Simulation summary

At the PBEsol on HSE06 geometries level, B_Si–F_i in zinc-blende Si0.5Ge0.5 (an ordered alloy, charge -1, spin 1/2, about C3v symmetry, nucleus: Si with 4 Ge at 2.39 to 2.40 Å, 5.55 Å from the atom with the most spin, mean of 3 alike) (remark: this charge is never the stable one; probably depends on the cell's size) shows a net unpaired spin inside the atomic Voronoi polyhedron of 0.022 electrons.
At the rev-vdW-DF2 level, an ordered monolayer of the amine C10H6F17N (R-NH2 → RNH2*, R = 1H,1H,2H,2H-perfluorodecyl) on uncoated θ-TaN(0001) whose outermost layer is Ta (3.36 molecules/nm², 1 per cell) (remark: this kind of calculation missed its lab check; such changes were mostly too negative) shows a change in work function after coating (Δφ) of -1.41 eV.